Calculated properties

When Cs2SnBrCl3I2 [Fmm2, orthorhombic] (+3% biaxial strain in the (100) plane, other dimensions held) is calculated with r2SCAN (remark: without LO-TO splitting), the top optical phonon is 274 cm-1. We ran PET-OMat-S (machine-learned potential) on Cs2PuCl6 [P-3m1, trigonal] (remark: without LO-TO splitting) and found that its top optical phonon is 280 cm-1. We ran r2SCAN on Cs2NaCdF6 [Fm-3m, cubic] (+3.6% biaxial strain in the (001) plane) (remark: without LO-TO splitting) and found that its top optical phonon is 425 cm-1. We ran r2SCAN on ordered PbGe0.5Sn0.5 [Pmm2, orthorhombic] (at 1.5 GPa) (remark: without LO-TO splitting) and found that its top optical phonon is 203 cm-1. We ran PBEsol on Ba4MgSe5 [R-3m, rhombohedral] (remark: without LO-TO splitting) and found that its top optical phonon is 234 cm-1. We ran PBEsol+SOC on KIrS2 [R3m, rhombohedral] (remark: without LO-TO splitting) and found that its top optical phonon is 341 cm-1. When ordered Mg0.8Hg0.2O [C2/m, monoclinic] is calculated with PET-MAD-S 1.6 (machine-learned potential) (remark: without LO-TO splitting), the top optical phonon is 565 cm-1. We ran PET-MAD-S 1.6 (machine-learned potential) on NaInTe2 [P-4m2, tetragonal] (remark: without LO-TO splitting) and found that its top optical phonon is 184 cm-1.